{"compound": "Cu₂PdGa", "space_group": "No. 123", "system": "(111) surface plane", "method": "BEEF-vdW, on RPBE's structures", "remark": "relaxed again to a volume 8% larger than its try's", "adsorption energy of C by BEEF-vdW [eV]": 3.86, "adsorption energy of CH3 by BEEF-vdW [eV]": 1.02, "adsorption energy of C less that of CH3 by BEEF-vdW [eV]": 2.84}
{"compound": "Ca₃₅PtN₁₂Te₁₈", "space_group": "No. 1", "system": "(1̄11) surface plane", "method": "r²SCAN+rVV10", "remark": "may be polar", "surface energy [J/m2]": 0.9}
{"compound": "CaTb₂Se₄", "space_group": "No. 10", "method": "r²SCAN+rVV10", "shear modulus [GPa]": 32, "Young's modulus [GPa]": 78}
{"compound": "Li₂₄Mn₃SnCl₃₂", "space_group": "No. 139", "method": "r²SCAN+U", "remark": "the magnetic order is undecided", "net moment [μB/atom]": 0.1}
{"compound": "Ta₆Mo₅Pt", "space_group": "No. 71", "method": "r2SCAN meta-GGA", "bulk modulus [GPa]": 245}
{"compound": "Al₂Si₂O₇", "space_group": "No. 15", "system": "interstitial As (Asᵢ)", "method": "the study of a defect (r²SCAN, against HSE06's band edges)", "defect's formation energy in mid-gap, under the growth that favours it [eV]": 5.08, "interstitial's formation energy in mid-gap, from its element [eV]": 5.08}
{"compound": "germanium monoarsenide", "space_group": "No. 12", "system": "(201̄) surface plane", "method": "HSE06, as a correction to r²SCAN+rVV10", "ionisation energy by HSE06 [eV]": 4.75, "electron affinity by HSE06 [eV]": 4.02}
{"compound": "BeTiF6", "space_group": "Fm-3m", "system": "no spin", "method": "PBE0", "computed least direct gap [eV]": 7.30, "density [g/cm³]": 3.02}